Calculated properties

fluorinated α-Al2O3(0001), with 15.3 bridging F per nm², then modified (O replaced by 2 F: 1.5 per nm²), recoil ejection of AlF2 from the surface, entire AlF<sub>2</sub> fragment knocked perpendicularly away from the surface, initially held by 3 Al–F bonds with its Al atom 1.10 Å lower than the highest atom, lateral cell area 1.37 nm², 0 K by r2SCAN (remark: not checked against measurements) -> rigid separation energy of neutral AlF<sub>2</sub> from the surface (no atoms relaxed) 8.58 eV
hydroxylated anatase TiO2(001), with 4.7 terminal OH per nm², recoil ejection of O from the surface, kick along the outward normal to the O atom, which has 2 O-Ti bonds to the surface and lies 1.62 Å below the highest atom, 1.28 nm² cell at 0 K by RPBE on r2SCAN geometries (remark: not checked against measurements) -> rigid dissociation energy for loss of neutral O (no atoms relaxed) 8.31 eV